Simulation summary

SCAN run on Al₄AsSb₃ (#121), +2.4% biaxial strain in the (001) plane finished: hole effective mass (harmonic mean over directions) = 0.185 m_0, total energy per atom referenced to zero strain = 8.875 meV atom⁻¹, mean in-plane stress σ∥ (positive = tensile) = 2.108 GPa
r2SCAN+D3(BJ) run on In3Ga3S2Se4 (Cm), -2% uniaxial strain along [100] finished: hole effective mass (harmonic mean over directions) = 0.299 m_0, total energy per atom referenced to zero strain = 1.047 meV atom⁻¹, uniaxial normal stress (compression negative) = -0.573 GPa
PBE+D3(BJ) run on BiSb₃SeTe₅ (#160), +1.5% uniaxial strain along [001], other dimensions held (remark: doubtful: the gap is so narrow that the bands may be inverted) finished: hole effective mass (harmonic mean over directions) = 0.107 m_0
rSCAN run on Ga2AsP (Cm), +2% uniaxial strain along [001] finished: hole effective mass (harmonic mean over directions) = 0.206 m_0
LDA run on Al2BN3 (P63mc) finished: hole effective mass (harmonic mean over directions) = 0.796 m_0
rSCAN run on GeSiO₄ (#5), -1.5% uniaxial strain along [001] (remark: doubtful) finished: hole effective mass (harmonic mean over directions) = 4.243 m_0
mBJ run on rutile-type vanadium difluoride, +1% biaxial strain in the (001) plane finished: hole effective mass (harmonic mean over directions) = 4.629 m_0, maximum local spin moment = 2.760 μB
LDA run on InBN₂ (#160) finished: hole effective mass (harmonic mean over directions) = 0.410 m_0
PBEsol run on titanium(IV) oxide (#225), on the lattice of ZrO2 finished: hole effective mass (harmonic mean over directions) = 0.568 m_0; vs lab value: unstrained TiO2 (anatase, I41/amd): hole mass = 0.8 m_e (298 K)
rVV10 run on Sn₃TiS₅Se₃ (#156) finished: hole effective mass (harmonic mean over directions) = 0.211 m_0
PBEsol run on MgHgTe2 (P3m1) (remark: doubtful: the gap is so narrow that the bands may be inverted) finished: hole effective mass (harmonic mean over directions) = 0.113 m_0
mBJ run on Pb₄S₃Se (#13) (remark: doubtful) finished: hole effective mass (harmonic mean over directions) = 0.190 m_0